DFT results

With r2SCAN, we obtain for monoclinic FeMo<sub>2</sub>W<sub>8</sub> [#12] a plasma frequency of 3.49 eV, a rms Fermi velocity of 4.18 ×10⁵ m/s, a resistivity times mean free path of 18.7 ×10⁻¹⁶ Ω m², a lowest plasma frequency of 3.09 eV, a highest plasma frequency of 3.81 eV and a resistivity times mean free path along best axis of 16.4 ×10⁻¹⁶ Ω m².

With r2SCAN+U, we obtain for tetragonal FeLaO<sub>4</sub> [#141] a field gradient Vzz (La) of -9.95 ×10²¹ V/m², a field gradient's asymmetry (La) of 0.00, a quadrupole coupling size (La) of 49.6 MHz, a highest NQR line (La) of 10.6 MHz, a field gradient Vzz (Fe) of -1.65 ×10²¹ V/m² and a field gradient's asymmetry (Fe) of 0.00.